Calculated properties

* (001)-oriented monoclinic HfO$_{2}$ after surface hydroxylation (7.6 × 10¹⁴ OH/cm² in bridging sites), C atom (bonded to 3 H and C) of intact adsorbed EtOH, surface concentration Γ = 0.95 nm⁻²: HSE06 ΔSCF on r2SCAN+rVV10 geometries (remark: its lab check passed, but had no case like this) C 1s binding energy (referenced to the vacuum level of the adsorbate-free surface, calibrated to one measured line) 290.63 eV